Simulation summary

## HfO$_{2}$ in Pca2$_{1}$, Y–Al defect pair (Y$_{Hf}$–Al$_{Hf}$), ground-state configuration in each charge state
HSE06 results
remark: its two charges lie on unlike sites or axes; it may have changed its form; not checked against measurements
transition level above the valence band top at +2% biaxial strain in the (001) plane (0/-2): 1.498 eV

## theta-Al$_{2}$O$_{3}$, vacancy–Ga defect pair (Vac$_{O}$–Ga$_{Al}$), ground-state configuration in each charge state
HSE06 results
remark: the supercell may bias an open shell's anisotropy; its two charges lie on unlike sites or axes; a charge isn't stable at this strain; not checked against measurements
transition level above the valence band top at +2% biaxial strain in the (001) plane (-1/-2): 6.133 eV